Crystal	Symmetry	Case	Functional	Result
Rb6Hg3Ge4O12	P1	-	DFT-r2SCAN	calculated EP at the smallest direct gap 1.12 eV
orthorhombic C4HgN4S4Sr	I222, #23	gap: HSE06, wavelength: 589, thickness: 500	DFT-r2SCAN	calculated EP at the smallest direct gap 1.00 eV
rhombohedral AsHSr	R3m, #160	-	DFT-r2SCAN	calculated EP at the smallest direct gap 1.65 eV; calculated energy of the absorption threshold above the fundamental gap 1.00 eV
TlAu(CN)4	C2/m	gap: HSE06, wavelength: 589, thickness: 500	DFT-r2SCAN	calculated EP at the smallest direct gap 0.90 eV
Li2HgSiTe4	I-42m	gap: HSE06, wavelength: 2000, thickness: 500	r²SCAN+rVV10	calculated EP at the smallest direct gap 3.29 eV
orthorhombic AlGaO4Si	Pna2_1, #33	-	DFT-r2SCAN	calculated EP at the smallest direct gap 1.34 eV
orthorhombic IRaTe	Pnma, #62	-	r²SCAN+rVV10	calculated EP at the smallest direct gap 5.66 eV
ZnIn2SeS3	P21/m	-	DFT-r2SCAN	calculated EP at the smallest direct gap 1.51 eV; calculated energy of the absorption threshold above the fundamental gap 0.24 eV
tetragonal rhenium aluminum silicide ReAlSi	P4/nmm, #129	gap: HSE06, wavelength: 589, thickness: 500	DFT-r2SCAN	calculated EP at the smallest direct gap 3.98 eV
Cs2AgI5	Pmm2	-	r²SCAN+rVV10	calculated EP at the smallest direct gap 7.11 eV
hexagonal CaOSeZn	P6_3mc, #186	-	DFT-r2SCAN	calculated EP at the smallest direct gap 6.84 eV
orthorhombic cesium gold sulfide CsAuS	Cmcm, #63	-	r²SCAN+rVV10	calculated EP at the smallest direct gap 1.21 eV
triclinic potassium molybdenum oxide K2Mo2O7	P-1, #2	-	DFT-r2SCAN	calculated EP at the smallest direct gap 0.26 eV
SrCeN2	R-3m	-	DFT-r2SCAN	calculated EP at the smallest direct gap 0.01 eV; calculated energy of the absorption threshold above the fundamental gap 0.15 eV
orthorhombic As3NbOSr3	Pnma, #62	-	r²SCAN+rVV10	calculated EP at the smallest direct gap 0.15 eV
NaSbO2	C2/c	-	r²SCAN+rVV10	calculated EP at the smallest direct gap 0.00 eV